Simulation summary

With BEEF-vdW + harmonic transition-state theory on rescaled rev-vdW-DF2 geometries and vibrations, we obtain for inward diffusion of O at the Ti(0001) surface (1.9 O atoms/nm², from its most stable site up to 2.15 Å deep to that 2.15 to 4.3 Å deep) (remark: the same calculation in rev-vdW-DF2 missed its lab check; magnetic, but relaxed without spin; a lower route may have been missed) a log10 of the rate coefficient in 1/s at 200 °C of -1.7, a log10 of the rate coefficient in 1/s at 300 °C of 0.9 and a log10 of the rate coefficient in 1/s at 400 °C of 2.7.
Calculations on the reaction Zn-O + H2 → Zn-H + H-O of one molecule with one Zn-O bond in glassy ZnSnO₃ (one representative bond of length 1.99 Å between the attacked Zn (bound to 4 O) and the departing O (bound to 4 Zn, at 90°, 109° and 113° to the bond)) with transition-state theory on r2SCAN+rVV10 (remark: not checked against measurements; a learned potential made the glass; other bonds change too; may be several orders of magnitude too high; the search is unsure in glasses with a metal; reducing the cations instead may be far more favourable; includes the molecule's move from another atom, where it may react more easily; a higher saddle may lie on the way; no tunnelling or back reaction) yield a log10 of the rate constant in s⁻¹ from the pre-reaction complex at 25 °C of 5.4.
With transition-state theory on r2SCAN+rVV10, we obtain for the reaction Zn-O + H2 → Zn-H + H-O of one molecule with one Zn-O bond in amorphous Zn2SiO4 (at one 3.36 Å bond picked for a low transition state, with the attacked Zn bonded to 3 O, and the leaving O to 1 Si and 2 Zn at angles of 65°, 113° and 139° to the bond) (remark: not checked against measurements; a learned potential made the glass; other bonds change too; the search is unsure in glasses with a metal; reducing the cations instead may be far more favourable; the attacked bond doesn't fully break; a higher saddle may lie on the way; no tunnelling or back reaction) a log10 of the rate constant in s⁻¹ from the pre-reaction complex at 400 °C of 9.9 and a log10 of the rate constant in s⁻¹ from the pre-reaction complex at 900 °C of 10.6.
Calculations on S diffusion toward the bulk at the Si-terminated NbSi₂(10-12) surface (starting at the energetically preferred surface site and ending at the preferred site in the first 2.15 Å below the surface, 1.0 S atoms/nm²) with BEEF-vdW + harmonic transition-state theory on rescaled rev-vdW-DF2 geometries and vibrations (remark: not checked against measurements; a lower route may have been missed; rough, as the saddle is mainly a motion of other atoms; the saddle leads to a state with a displaced host atom) yield a log10 of the rate coefficient in 1/s at 200 °C of -45.0, a log10 of the rate coefficient in 1/s at 300 °C of -34.9 and a log10 of the rate coefficient in 1/s at 400 °C of -27.9.
With BEEF-vdW + harmonic transition-state theory on rescaled rev-vdW-DF2 geometries and vibrations, we obtain for F diffusion toward the bulk at the Si-terminated IrSi(011) surface (with b < a < c, the weakest-bound member of an adsorbed layer of F at 5.1 atoms/nm² (4 per cell), the others staying on the surface, from the most stable surface site into the most stable site in the first 2.15 Å beneath the surface) (remark: not checked against measurements; a lower route may have been missed) a log10 of the rate coefficient in 1/s at 200 °C of -46.0, a log10 of the rate coefficient in 1/s at 300 °C of -35.9 and a log10 of the rate coefficient in 1/s at 400 °C of -28.7.
With transition-state theory on r2SCAN+rVV10, we obtain for the reaction Si-O + HF → Si-F + H-O of one molecule with one Si-O bond in glassy CaMgSi₂O₆ (one representative site: d(Si–O) = 1.67 Å, attacked Si neighbors 4 O, leaving O neighbors 2 Si + 1 Ca, ∠Si–O–X = 88°, 111° from this bond) (remark: not checked against measurements; a learned potential made the glass; other bonds change too; may be several orders of magnitude too high; the search is unsure in glasses with a metal; includes the molecule's move from another atom, where it may react more easily; rough, as the saddle's unstable mode wasn't resolved; no tunnelling or back reaction) a log10 of the rate constant in s⁻¹ from the pre-reaction complex at 25 °C of -8.7.
With r2SCAN+rVV10 + harmonic transition-state theory on rescaled rev-vdW-DF2 geometries and vibrations, we obtain for inward hopping of O atoms at the Ti₅Si₃(0001) surface with Si/Ti termination (O overlayer of areal density 4.2 nm⁻² (2 atoms per cell), most weakly held atom penetrating from its optimal site no more than 2.15 Å beneath the surface to its optimal site 2.15 to 4.3 Å beneath it, remainder left adsorbed) (remark: not checked against measurements; the slab may have a lower magnetic state) a log10 of the rate coefficient in 1/s at 200 °C of -11.5, a log10 of the rate coefficient in 1/s at 300 °C of -7.2 and a log10 of the rate coefficient in 1/s at 400 °C of -4.2.
Calculations on inward diffusion of N at the Si-terminated hexagonal MoSi₂(10-11) surface (N overlayer of areal density 9.8 nm⁻² (7 atoms per cell), most weakly held atom penetrating from its optimal site no more than 2.15 Å beneath the surface to its optimal site 2.15 to 4.3 Å beneath it, remainder left adsorbed) with BEEF-vdW + harmonic transition-state theory on rescaled rev-vdW-DF2 geometries and vibrations (remark: not checked against measurements; the layer reconstructs the surface, and other reconstructions may be lower; a whole plane shifted sideways, so it may depend on the slab's size) yield a log10 of the rate coefficient in 1/s at 200 °C of -15.6, a log10 of the rate coefficient in 1/s at 300 °C of -10.6 and a log10 of the rate coefficient in 1/s at 400 °C of -7.1.